Computed values

rock-salt LiH; vdW-DF-cx; computed band gap 3.12 eV
hexagonal CaB2C6 (P6/mmm); r2SCAN+rVV10; computed band gap 0.00 eV